According to r2SCAN+rVV10, the reaction Y-O + H2O → Y-OH + H-O of one molecule with one Y-O bond in vitreous Y2O3 (at one 2.27 Å bond picked for a low product and as typical, with the attacked Y bonded to 7 O, and the leaving O to 4 Y at angles of 93°, 123° and 133° to the bond, in the product) (remark: a learned potential made the glass; other bonds change too; the attacked bond doesn't fully break) has a QTAIM charge of the attacked Y center of 2.23 e, a QTAIM charge of the leaving O atom of -1.44 e, an atoms-in-molecules (AIM) net charge of the molecule's oxygen of -1.44 e and a Bader charge on the transferred H atom of 0.61 e.